Simulation summary

Cd2BeS3 [P3m1] was studied in LDA (VWN), where its calculated band gap equals 1.4 eV.
Zn2STe [P3m1] was studied in PET-OMAD-S (machine-learned potential), where its shear modulus (Hill average) equals 26.29 GPa, its Young's modulus (Hill average) equals 68.67 GPa, its elastic constant C11 equals 98.92 GPa, its elastic constant C12 equals 43.84 GPa, its elastic constant C13 equals 31.81 GPa and its elastic constant C33 equals 118.7 GPa.
ZrTi3Si8 [Amm2] (+1.6% strain along the [010] axis, no transverse cell relaxation) was studied in r²SCAN, where its mean distance to the nearest neighbour equals 2.517 Å, its shortest distance from Ti to its first shell of neighbours equals 2.602 Å and its longest distance from Ti to its first shell of neighbours equals 2.981 Å.
Within GGA-PBEsol, NbMoN2 [P-3m1] is found to have a volume of 10 Å³/atom.